Computed values

defect chalcopyrite CdAl$_{2}$Te$_{4}$, +3% biaxial strain in the (001) plane; PET-OMat-S (machine-learned potential); volume 34.7 Å³ per atom